Calculated properties

crystal  space group  case  theory  remark  result
decomposition of adsorbed SiCl2(CH3)2 to adsorbed SiCl2CH3 and adsorbed CH3 on the Ni(111) surface  -  -  r2SCAN+rVV10//rev-vdW-DF2  not checked against measurements  reaction energy (each species adsorbed separately) -0.88 eV
OH-terminated α-Al2O3(0001) with 15.3 bridging OH nm⁻²  -  band of the Al-O stretch of OH bonded to two Al (3 modes per cell) at the reacting site after the step O-H* + HfCl4 → O-HfCl3* + HCl, 1.4 nm² supercell  rev-vdW-DF2  such values missed their lab check in r2SCAN+rVV10; the product may have lower forms; less sure, as it couples to atoms that were held  harmonic wavenumber (intensity-weighted mean) 683 cm-1
a-In-Ga-O (cation ratio In:Ga = 3:1)  -  O atom (bonded to 3 In and 1 Ga; 3.05 Å from the defect) at interstitial H (charge +1; as a hydroxyl; nearest metals In at 2.5 Å, In at 2.7 Å, In at 2.9 Å, In at 3.0 Å and In at 3.1 Å)  HSE06 on r2SCAN geometries  such values missed their lab check; a learned potential made the glass  quadrupole coupling C_Q of ¹⁷O 3.02 MHz
TaC  No. 225  sheared along [11-2] on (111), cell otherwise free to relax  GGA-PBEsol  -  true shear stress (at 1.4% shear strain) 3.78 GPa; true shear stress (at 3.5% shear strain) 9.37 GPa; true shear stress (at 7% shear strain) 17.8 GPa; true shear stress (at 10.5% shear strain) 26.2 GPa
Te on S's site beside a vacancy of S across the layer in free-standing monolayer 2H-WS2  -  -  HSE  such sites, shapes and spins missed their lab check  net spin moment (charge 0) 0.0 μB; distance from the Te atom to its nearest neighbour, W (charge 0) 2.69 Å; Bader charge of the Te atom (charge 0) -0.18 e; net spin moment (charge -1) 1 μB; distance from the Te atom to its nearest neighbour, W (charge -1) 2.69 Å; Bader charge of the Te atom (charge -1) -0.26 e
Aurivillius-phase SrBi2Ta2O9  No. 36  Gd_Sr defect  r2SCAN with HSE06 band edges + a hydrogenic model with r2SCAN's band mass  the host's gap is unsure; this method missed its lab check; 4f levels left out  transition level above valence band (+1/0) 3.77 eV; transition level below conduction band (+1/0) 0.00 eV
an Al vacancy near the interface of Si3N4 on the polar faces of Al0.25Ga0.75N  -  5.8 Å into the Al0.25Ga0.75N from interface 1, the metal face, (0001), of Al0.25Ga0.75N against Si3N4, at a site bonded to 4 N  HSE  one site in one model; the defect moves or rebonds away from this site; this method missed its lab check  transition level above valence band of amorphous Si3N4 (+3/0) 0.26 eV; transition level below conduction band of amorphous Si3N4 (+3/0) 4.19 eV
a-In-Zn-O (cation ratio In:Zn = 2:1)  -  O atom (bonded to 3 In and 1 Zn at 1.95 to 2.25 Å), quenched sample no. 7, free of defects  HSE06 on r2SCAN geometries  such values missed their lab check; a learned potential made the glass  quadrupole coupling C_Q of ¹⁷O -2.13 MHz
ZrB2  P6/mmm  Pt migration by the vacancy mechanism, on Zr's site, paired with a vacancy of Zr  optB86b-vdW on r2SCAN geometries  not checked against measurements; an upper bound; activation energies built on it missed their lab check  migration barrier (within the (001) plane) 4.50 eV; top of the highest hop in which the guest moves (above the lowest guest-vacancy pair) 1.19 eV
β-Si3N4(0001) with surface densities of 6.0 nm⁻² for NH2 and 6.0 nm⁻² for NH  -  loss peak (mostly the N-H stretch of weakly hydrogen-bonded NH bonded to two Si) in the infrared difference spectrum (after less before, reacting groups only, field normal to the surface, 20 cm-1 line width) of the step N-H* + HfBr4 → N-HfBr3* + HBr, 1.5 nm² supercell  r2SCAN+rVV10  not checked against measurements; the product may have lower forms  infrared intensity lost (per cell, as that of one line of the same height) 33 km/mol
Al-terminated NiAl(100) with adsorbed AlH2(acac)  -  acac: acetylacetonate  detailed balance with unit sticking on optB88-vdW//rev-vdW-DF2  the same calculation in rev-vdW-DF2 missed its lab check on binding energies; a bond is so stretched that an adsorbate may be little more than its pieces  log10 of the desorption rate constant in s⁻¹ (200 °C) -20.1; log10 of the desorption rate constant in s⁻¹ (300 °C) -13.1; log10 of the desorption rate constant in s⁻¹ (400 °C) -8.2
monoclinic HfO2  -  Ta_Hf–H_i center, charge +1, spin 1/2, about C1 symmetry, nucleus: O with 1 Ta at 2.09 Å and 3 Hf at 2.15 to 2.26 Å, 2.09 Å from the atom with the most spin  PBEsol on HSE06 geometries  this charge is never the stable one  isotropic ¹⁷O hyperfine coupling a 0.96 MHz; axial ¹⁷O hyperfine coupling b (A∥ = a + 2b) -7.27 MHz; quadrupole coupling eQVzz/h of ¹⁷O -1.29 MHz; net spin on the atom (in its Voronoi cell) 0.066 electrons
normal spinel MgAl2O4  -  Nb_Mg defect, at the chemical-potential limit giving the lowest formation energy, Δμ(Nb) = -0.27 eV, Δμ(Mg) = -2.07 eV (elemental references)  r2SCAN with HSE06 band edges  the defect may not keep this charge in a larger cell; not checked against measurements  formation energy with Fermi level at valence band top (charge -3) 26.78 eV
monoclinic ZrO2  P21/c  Tc on Zr's site, net spin 2 μB at charge -1 and 1 μB at charge -2  HSE  the spin is unsure; such values missed their lab check  relaxation energy (charge -1, from the geometry of charge -2) 0.84 eV; Huang Rhys factor (charge -1, from the geometry of charge -2) 16; effective phonon energy (charge -1, along the -1/-2 configuration coordinate) 45 meV; relaxation energy (charge -2, from the geometry of charge -1) 0.75 eV; Huang Rhys factor (charge -2, from the geometry of charge -1) 15; effective phonon energy (charge -2, along the -1/-2 configuration coordinate) 42 meV
diamond cubic Si  Fd-3m  Al on Si's site next to N on Si's site, net spin 0 μB at charge 0 and 1 μB at charge -1  HSE  -  mass-weighted displacement ΔQ between the charge states (0/-1) 4.55 amu^½ Å; largest displacement of an atom between the charge states (0/-1) 0.58 Å
uncovered (110) surface of SnO2 with the rutile structure  -  ordered monolayer of the carboxylic acid C13H10O2 (R-COOH → RCOO* + H*, R = biphenyl-4-yl, H* on a surface anion), Γ = 2.33 molecules nm⁻², 1/cell  BEEF-vdW on rev-vdW-DF2 geometries  not checked against measurements; sensitive to the slab's thickness  reaction energy per molecule (from the uncoated surface and the gas, negative if favourable) -2.55 eV
Al diffusion along the Σ5(210)[001] STGB in fcc Rh  -  -  GGA-PBEsol  the same calculation in r2SCAN missed its lab check  migration barrier of the pair of substitutional Al and a vacancy on Rh sites (along [001]) 1.37 eV; migration barrier of the pair of substitutional Al and a vacancy on Rh sites (along [1-20]) 1.73 eV; migration barrier of the Al interstitial or interstitialcy (along [001]) 1.32 eV; migration barrier of the Al interstitial or interstitialcy (along [1-20]) 1.88 eV
TaN  No. 225  free-standing (100) slab, 1.1 nm thick,, conduction along [011] at 300 K, 5 atomic planes thick  PBEsol on rescaled r2SCAN geometries  not checked against measurements  ballistic conductance per width (Fermi level shifted by -0.2 eV) 16.2 G₀/nm; ballistic conductance per width (Fermi level shifted by -0.1 eV) 16.3 G₀/nm; ballistic conductance per width (Fermi level shifted by +0.1 eV) 16.8 G₀/nm; ballistic conductance per width (Fermi level shifted by +0.2 eV) 16.5 G₀/nm
interstitial Si near the interface of HfO2/SiO2 on Si(001)  -  2.5 Å into the amorphous HfO2 from interface 2, the first interface of SiO2 with HfO2, bonded to 1 Hf + 3 O at charge +2, bonded to 1 Hf + 3 O at charge 0  r²SCAN  one site in one model; shallow levels aren't counted; includes a wider rearrangement of the stack  stable charge across the gap of Si 2 e
face-centered cubic Au  -  V_Au-mediated Sn_Au diffusion, path: the lowest for long-range travel  GGA-PBEsol  a rival form or path lies close; this method missed its lab check  lowest principal value of the saddle's elastic dipole less the ground state's orientation average (positive if it expands the crystal) 0.8 eV; middle principal value of the saddle's elastic dipole less the ground state's orientation average (positive if it expands the crystal) 1.8 eV; highest principal value of the saddle's elastic dipole less the ground state's orientation average (positive if it expands the crystal) 6.4 eV
extra oxygen atom in an interstitial position near the SiO2/SiC(1-100) boundary (4H polytype)  -  4H-SiC side of interface 2, 5.5 Å deep, C_1Si_1 in the 0 state, Si_4 in the -2 state  HISS  one site in one model; shallow levels aren't counted; its depth differs with its charge  stable charge with the Fermi level at the VBM of 4H-SiC 0.00 e; stable charge with the Fermi level at the CBM of 4H-SiC -2 e
In-Ga-Zn oxide (amorphous, 1:2:1 metal atomic ratio)  -  O atom (bonded to 1 In and 2 Ga; 3.62 Å from the defect) at an O vacancy (charge +2; the missing O was bonded to 1 In, 1 Ga and 1 Zn; nearest metals Zn at 2.4 Å, Ga at 2.8 Å, In at 2.9 Å, Ga at 3.1 Å and Ga at 3.2 Å)  r²SCAN  not checked against measurements; a learned potential made the glass; without the cell's charged background, about 0.2 eV higher per unit of positive charge; with the core hole its sign may differ  initial-state O 1s binding-energy shift (relative to its element's mean in the defect-free film) -0.08 eV; initial-state O 1s binding-energy shift (relative to the same atom without the defect) 0.08 eV
a 5-atom Zn cluster on W(110), with half a layer of O in threefold hollows (2×1)  -  lowest heaped or upright form  r2SCAN+rVV10  -  shortest Zn-Zn distance within the cluster 2.41 Å; shortest distance to a surface O atom 2.12 Å; net Bader charge on the cluster 0.81 e; net Hirshfeld spin moment on the cluster 0.0 μB; adhesion energy against the free cluster frozen in this shape (positive if bound) 5.88 eV
dehydrated amorphous SiO2 with strained, exposed Si sites and 1.4 free OH/nm²  -  surface Si atom (bonded to H and 3 O; 1.4 Å below the adsorbate-free surface's top heavy atom) beside reacted SiH3(NMe2) (split into C2H8NSi (on O) and H (on Si)), adsorption density 0.69 nm⁻²  r2SCAN ΔSCF on r2SCAN+rVV10 geometries  its lab check passed, but had no case like this; one small patch, and a learned potential made the glass; the surface is metastable, as it has a lower form; other products may be lower  core-level Si 2p3/2 binding energy (from the vacuum level of the adsorbate-free surface, calibrated to one measured line) 108.43 eV; core-level Si 2p3/2 binding-energy shift (relative to the substrate's own line) -0.38 eV; initial-state part of the Si 2p3/2 shift (relative to the substrate's own line) -0.34 eV; final-state (screening) part of the Si 2p3/2 shift (relative to the substrate's own line) -0.04 eV